{"formula": "scandium cobalt indium nitride (ScCo6InN2)", "sg": "P4/mmm", "case": "neutral scandium vacancy (VSc), 40 atoms per supercell", "xc": "PBEsol", "electronic density of states near the Fermi level (within about 0.4 eV) [states/eV per atom]": 0.838, "spin polarization P close to the Fermi level [%]": -25.70, "total spin moment per cell [Bohr magnetons]": 21.05, "largest atomic spin magnetic moment [Bohr magnetons]": 0.972}
{"formula": "tantalum telluride (TaTe2)", "case": "ultrathin sheet", "xc": "PBEsol", "lattice constant a [Å]": 3.617, "average nearest-neighbor distance ⟨d_NN⟩ [Å]": 2.779, "vertical distance between the top and bottom atoms [Å]": 3.669, "average nearest-neighbor distance around Te (CN = 3) [Å]": 2.779}